Simulation summary

The (112̄0) surface plane of SrInAlGe₂ (P3m1) (film thickness 4.4 Å) was studied in DFT (r2SCAN), where its E_surf equals 0.71 J m⁻².
The (101̄0) surface plane of rhombohedral BaBiO₃ (film thickness 7.1 Å) was studied in PET-MAD-S 1.6 (machine-learned potential), where its E_surf equals 0.80 J m⁻².
Within SevenNet-0 (machine-learned potential), the (110) surface plane of YTaN₂O (Pmc2₁) (film thickness 9.0 Å) is found to have an E_surf of 1.52 J m⁻².
Within DFT-PBEsol, the (100) surface plane of CSi₇ (C2/m) (film thickness 3.7 Å) is found to have an E_surf of 0.61 J m⁻².
The (101̄1) surface plane of Ta₆Zn₇ (R3̄m) (film thickness 8.5 Å) was studied in DFT-PBEsol, where its E_surf equals 2.61 J m⁻².
The (112̄0) surface plane of Sc₃O (P6₃22) (film thickness 5.6 Å) was studied in hybrid DFT (HSE06) (remark: doubtful: it includes the strain energy of another functional's geometry), where its E_surf equals 1.47 J m⁻².
Within r2SCAN+SOC, the (100) surface of BaAl2S4 (P4/nbm) (7.7 Å film) (remark: doubtful: it includes the strain energy of another functional's geometry) is found to have an E_surf of 0.27 J m⁻².
Within DFT-PBEsol, the (101̄0) surface plane of TiMn₂O₆ (P3̄1m) (film thickness 12.4 Å) (remark: not the ground state) is found to have an E_surf of 1.91 J m⁻².
The (101̄0) surface plane of CuAuO₂ (P6₃/mmc) (film thickness 10.3 Å) was studied in DFT-PBEsol, where its E_surf equals 0.38 J m⁻².
The (10-10) surface of Ca3IrAl3Si2 (P-62m) (5.9 Å film) was studied in HISS+SOC (remark: doubtful: it includes the strain energy of another functional's geometry), where its E_surf equals 1.26 J m⁻².
The (010) surface plane of Y₂Ni₂Ga (Immm) (film thickness 13.2 Å) was studied in r2SCAN+rVV10, where its E_surf equals 1.61 J m⁻².
Within DFT-PBEsol, the (100) surface plane of Al₅NP₃As (Imm2) (film thickness 3.8 Å) is found to have an E_surf of 0.78 J m⁻².
The (010) surface plane of La₂GaAl₅ (Amm2) (film thickness 13.2 Å) was studied in hybrid DFT (HSE06) (remark: doubtful: it includes the strain energy of another functional's geometry), where its E_surf equals 1.21 J m⁻².
Within HSE03, the (101̄0) surface plane of Ti₄Ru (R3̄m) (film thickness 6.4 Å) (remark: doubtful: it includes the strain energy of another functional's geometry) is found to have an E_surf of 2.55 J m⁻².
Within DFT (LDA), the (100) surface plane of UFe₂Si₂ (I4/mmm) (film thickness 3.9 Å) (remark: doubtful: it includes the strain energy of another functional's geometry) is found to have an E_surf of 2.01 J m⁻².
The (110) surface plane of RuIr₈ (I4/mmm) (film thickness 22.9 Å) was studied in hybrid DFT (HSE06) (remark: doubtful: it includes the strain energy of another functional's geometry), where its E_surf equals 3.35 J m⁻².
Within MACE-MPA-0 (machine-learned potential), the (112̄0) surface plane of CdHg₂ZnS₄ (P3m1) (film thickness 10.1 Å) is found to have an E_surf of 0.18 J m⁻².
The (110) surface of RhCo4Al5 (P4/mmm) (8.1 Å film) was studied in r2SCAN+rVV10 (remark: doubtful: it includes the strain energy of another functional's geometry), where its E_surf equals 2.57 J m⁻².
The (101̄1) surface plane of CoPt₂Cu₂ (R3̄m) (film thickness 9.2 Å) was studied in DFT (r2SCAN), where its E_surf equals 1.89 J m⁻².
The (101) surface plane of VMoRu (P4/nmm) (film thickness 11.5 Å) was studied in DFT (r2SCAN), where its E_surf equals 3.16 J m⁻².
Within DFT-PBEsol, the (101̄1) surface plane of Mg₂In₇ (P3̄1m) (film thickness 8.4 Å) is found to have an E_surf of 0.46 J m⁻².
The (010) surface plane of SnGeSeTe (R3m) (film thickness 10.4 Å) was studied in HISS (remark: doubtful: it includes the strain energy of another functional's geometry), where its E_surf equals 0.26 J m⁻².
Within PET-OMat-S (machine-learned potential), the (0001) surface plane of Au₂CuZn₄ (R3̄m) (film thickness 6.8 Å) is found to have an E_surf of 0.76 J m⁻².
The (110) surface plane of Zr₄N (Cmce) (film thickness 11.1 Å) was studied in DFT (r2SCAN), where its E_surf equals 2.34 J m⁻².